First-principles data

Compound & Case & Method & Remark & Result \\
\hline
H transfer from H2O* to Me-amd* to form HMe-amd* and OH* on Cu(111) & HMe-amd: N,N'-dimethylacetamidine, Me-amd: N,N'-dimethylacetamidinate & rev-vdW-DF2 & not checked against measurements & ΔE_rxn (species adsorbed separately) -0.01 eV \\
H atom transfer from adsorbed H2O to the Si-terminated Mo3Si(110) surface, leaving OH* & - & r²SCAN+rVV10//rev-vdW-DF2 & not checked against measurements & ΔE_rxn (species adsorbed separately) -0.27 eV \\
the reaction Zn(C2H5)(hfac)* → Zn(C2H5)* + hfac* on Rh(111) & hfac: hexafluoroacetylacetonate & RPBE//rev-vdW-DF2 & this method puts whole depositions too far uphill & ΔE_rxn (species adsorbed separately) -0.22 eV \\
Ru(C2H5)* → Ru* + C2H5* on the Ru(10-11) surface & - & rev-vdW-DF2 & this method puts whole depositions too far uphill & ΔE_rxn (species adsorbed separately) 0.06 eV \\
conversion of surface-bound cyclo[CCH(O)CHCH2CHCH] to cyclo[CCH(O)CHCHCHCH] by O adatoms, with OH* as co-product, on Ir(211) & - & r²SCAN+rVV10//rev-vdW-DF2 & not checked against measurements & ΔE_rxn (species adsorbed separately) -0.06 eV \\
H atom transfer from adsorbed SiH3 to the Si-terminated NiSi2(111) surface, leaving SiH2* & - & optB88-vdW//rev-vdW-DF2 & not checked against measurements & ΔE_rxn (species adsorbed separately) 0.12 eV \\
Cl atom transfer from adsorbed Ti(CH3)Cl3 to the Si-terminated C54-TiSi2(111) surface, leaving Ti(CH3)Cl2* & - & r²SCAN+rVV10//rev-vdW-DF2 & this method puts whole depositions too far uphill; a pose that displaces a surface atom is lower & ΔE_rxn (species adsorbed separately) 0.28 eV \\
2×1 reconstruction of Si(100) with one NH2 and one H coadsorbed on each dimer and NH2 at the same end of every dimer in a row & reaction Si-H* + SiMe3(NMe2) → Si-NMe2* + SiHMe3 (SiMe3(NMe2) = (dimethylamino)trimethylsilane), 1.18 nm² supercell & HSE06-D3(BJ)//r²SCAN+rVV10 & not checked against measurements & ΔE, separated reactants → adsorbed products -0.35 eV; reaction energy from the separated reactants to the separated products -0.01 eV; desorption energy of the gaseous by-product 0.35 eV \\